DFT results

InAl3As3P in Pm
functional: DFT (r2SCAN)
density: 3.986 g/cm³
mean distance to the nearest neighbour: 2.447 Å
lattice constant a: 6.645 Å
lattice constant b: 4.038 Å
lattice constant c: 7.010 Å
β of the conventional cell: 90.07 °

HfV3Ga2C2 in P3m1
functional: DFT (r2SCAN)
density: 7.988 g/cm³
mean distance to the nearest neighbour: 2.224 Å
lattice constant a: 3.010 Å
lattice constant c: 13.11 Å
mean distance from the Ga site to its 12 nearest neighbours: 2.884 Å

In2AlCo6Hf3 in Immm, orthorhombic
functional: DFT (r2SCAN)
density: 10.95 g/cm³
mean distance to the nearest neighbour: 2.608 Å
lattice constant a: 4.339 Å
lattice constant b: 6.148 Å
lattice constant c: 13.03 Å
mean distance from Al to its 8 nearest neighbours: 2.593 Å

GeTe2 in Fdd2
functional: DFT (r2SCAN)
density: 4.747 g/cm³
mean distance to the nearest neighbour: 2.595 Å
lattice constant a: 13.57 Å
lattice constant b: 25.95 Å
mean distance from the Te site to its 2 nearest neighbours: 2.601 Å

TiHf3CN3 in Pmmm, orthorhombic
functional: DFT (r2SCAN)
density: 11.63 g/cm³
mean distance to the nearest neighbour: 2.234 Å
lattice constant a: 3.185 Å
lattice constant b: 4.498 Å
lattice constant c: 6.353 Å
mean distance from the Ti site to its 6 nearest neighbours: 2.231 Å

ordered In0.75Al0.25As in Pmm2, orthorhombic
functional: hybrid DFT (HSE06)
density: 5.170 g/cm³
mean distance to the nearest neighbour: 2.551 Å
lattice constant a: 4.240 Å
lattice constant b: 8.487 Å
lattice constant c: 5.990 Å
mean distance from As to its 4 nearest neighbours: 2.598 Å

Fr2LuAgI5Br in I4mm
functional: DFT (r2SCAN)
density: 5.670 g/cm³
mean distance to the nearest neighbour: 3.171 Å
lattice constant a: 8.494 Å
lattice constant c: 11.72 Å
mean distance from Br to its 2 nearest neighbours: 2.851 Å
mean distance from I to its 2 nearest neighbours: 3.005 Å

CdSe in P3121, trigonal
functional: DFT (PBEsol)
remark: doubtful
density: 6.355 g/cm³
measured: CdSe (P63mc): density = 5.74 g/cm³ (300 K)

GaIn3As2BiSb in Cm
functional: DFT (r2SCAN)
density: 6.008 g/cm³
mean distance to the nearest neighbour: 2.619 Å
lattice constant a: 14.71 Å
lattice constant b: 4.426 Å
lattice constant c: 7.710 Å
β of the conventional cell: 99.95 °

CdPbS2 in Amm2, orthorhombic
functional: r2SCAN+rVV10
density: 6.739 g/cm³
mean distance to the nearest neighbour: 2.677 Å
lattice constant a: 4.079 Å
lattice constant b: 3.924 Å
lattice constant c: 11.81 Å
mean distance from the Cd site to its first shell of neighbours: 2.518 Å

ordered Hf0.5Zr0.5N in R-3m, rhombohedral
functional: DFT (r2SCAN)
density: 10.44 g/cm³
mean distance to the nearest neighbour: 2.262 Å
lattice constant a: 3.218 Å
lattice constant c: 15.83 Å
shortest distance from Zr to another atom: 2.314 Å

Cs3KMoWO8 in P3m1
functional: hybrid DFT (HSE06)
density: 4.425 g/cm³
mean distance to the nearest neighbour: 2.101 Å
lattice constant a: 6.589 Å
lattice constant c: 8.439 Å
mean distance from the K site to its 6 nearest neighbours: 2.761 Å

WOI4 in P-1, triclinic
functional: r2SCAN+rVV10
density: 6.338 g/cm³
mean distance to the nearest neighbour: 2.429 Å
mean distance from I to its nearest neighbour: 2.695 Å

GaHf2N in P63/mmc, hexagonal
functional: DFT (r2SCAN)
density: 11.90 g/cm³
mean distance to the nearest neighbour: 2.398 Å
lattice constant a: 3.205 Å
lattice constant c: 13.82 Å
mean distance from the Hf site to its 3 nearest neighbours: 2.241 Å

RuFeRb2O6 in R3m, rhombohedral
functional: DFT (r2SCAN)
density: 4.820 g/cm³
mean distance to the nearest neighbour: 2.079 Å
lattice constant a: 5.241 Å
lattice constant c: 18.41 Å
mean distance from Ru to its 6 nearest neighbours: 1.915 Å
mean distance from Fe to its 6 nearest neighbours: 1.877 Å

Ti2TaMoSi4 in Pmm2
functional: DFT (r2SCAN)
density: 6.693 g/cm³
mean distance to the nearest neighbour: 2.612 Å
lattice constant a: 3.005 Å
lattice constant b: 8.075 Å
lattice constant c: 4.958 Å
mean distance from the Ta site to its 12 nearest neighbours: 2.792 Å

V4N3 in I4/mmm, tetragonal
functional: DFT (r2SCAN)
density: 6.219 g/cm³
mean distance to the nearest neighbour: 2.006 Å
lattice constant a: 4.061 Å
lattice constant c: 7.957 Å
mean distance from the V site to its first shell of neighbours: 2.021 Å

GaAgNi2 in I4/mmm, tetragonal
functional: DFT (r2SCAN)
density: 9.554 g/cm³
mean distance to the nearest neighbour: 2.575 Å
lattice constant a: 3.911 Å
lattice constant c: 6.705 Å
mean distance from the Ni site to its 12 nearest neighbours: 2.639 Å

RuNi3Nb8 in C2/m, monoclinic
functional: DFT (r2SCAN)
density: 8.963 g/cm³
mean distance to the nearest neighbour: 2.611 Å
lattice constant a: 8.534 Å
lattice constant b: 7.186 Å
lattice constant c: 6.528 Å
β of the conventional cell: 109.2 °

Ga4Al2Sb3As3 in P-4m2
functional: DFT (r2SCAN)
density: 4.942 g/cm³
mean distance to the nearest neighbour: 2.530 Å
lattice constant a: 4.184 Å
lattice constant c: 17.72 Å
mean distance from the Sb site to its 4 nearest neighbours: 2.622 Å

Sc2AlN3 in P21/m
functional: DFT (r2SCAN)
density: 4.219 g/cm³
mean distance to the nearest neighbour: 2.143 Å
lattice constant a: 5.358 Å
lattice constant b: 3.087 Å
lattice constant c: 7.563 Å
β of the conventional cell: 90.48 °

GaB3As2PSb in Cm, monoclinic
functional: DFT (r2SCAN)
density: 5.132 g/cm³
mean distance to the nearest neighbour: 2.131 Å
lattice constant a: 7.203 Å
lattice constant b: 7.178 Å
lattice constant c: 5.066 Å
β of the conventional cell: 90.46 °

Zn2GeO4 in Cmmm, orthorhombic
functional: hybrid DFT (HSE06)
density: 6.086 g/cm³
mean distance to the nearest neighbour: 1.885 Å
lattice constant a: 5.468 Å
lattice constant b: 8.772 Å
lattice constant c: 3.042 Å
mean distance from the Ge site to its 6 nearest neighbours: 1.934 Å
measured: Zn2GeO4 (hexagonal, R-3): density = 4.82 g/cm³

MoTiCN in P-6, hexagonal
functional: DFT (r2SCAN)
density: 6.510 g/cm³
mean distance to the nearest neighbour: 2.042 Å
lattice constant a: 5.148 Å
lattice constant c: 5.662 Å
mean distance from the Ti site to its first shell of neighbours: 2.123 Å